{"compound": "Cr2Cu2Ca2TeS5", "space_group": "Pm, #6", "method": "DFT (r2SCAN)", "mean distance from the Ca site to its first shell of neighbours [Å]": 3.116}
{"compound": "Ca2NbN3", "space_group": "C2/c", "method": "DFT (r2SCAN)", "mean distance from the Ca site to its first shell of neighbours [Å]": 2.542}